{"formula": "Ba4Mg2B3C9O15N9", "sg": "R3", "xc": "HSE06", "clamped-ion dielectric permittivity ε(∞)": 3.05}